{"formula": "SiHCl2 adsorbed on Co/Si-terminated CoSi(100) precovered with 13.7 Si per nm²", "case": "1.17 nm² cell", "xc": "rev-vdW-DF2", "q_Bader(ads) [e]": -0.16, "work-function difference between the surface with and without the adsorbate [eV]": 0.31, "maximum harmonic vibrational wavenumber of the adsorbate [1/cm]": 2160}
{"formula": "bare hexagonal La2O3(0001)", "case": "band of the La-O stretch of O bonded to La and Mo (mixed with the Mo-O stretch of O bonded to three La and Mo; the higher in wavenumber of 2 such; one mode per cell) at the reacting site after the step MoO2Cl2 → MoO2Cl* + Cl*, 1.2 nm² cell", "xc": "r2SCAN+rVV10", "remark": "not checked against measurements; the product may have lower forms", "infrared band strength per cell for out-of-plane polarisation [km/mol]": 47}
{"formula": "alpha-quartz SiO2", "sg": "P3221", "case": "(K_i + C_O) complex, net magnetization 1 μB (q = +2), 2 μB (q = +1), metastable geometry for q = +1", "xc": "HSE", "remark": "it has rearranged away from the named sites", "ΔQ in the one-dimensional configuration coordinate diagram (+2/+1) [amu^½ Å]": 8.46, "max. atomic displacement, +2/+1 [Å]": 0.77}
{"formula": "N-decorated O vacancy near the interface of amorphous Al2O3 on amorphous InGa3Zn2O8", "case": "in the amorphous Al2O3, 1.2 Å away from interface 1", "xc": "TASK", "remark": "one site in one model; one charge is only metastable; the glass itself may hold the carrier; the passivant doesn't stay bonded at the defect; includes a wider rearrangement of the stack; an unsure charge correction; the same calculation in HSE06 missed its lab check", "+5/+4 trap level above the valence band edge of amorphous InGa3Zn2O8 [eV]": -0.23}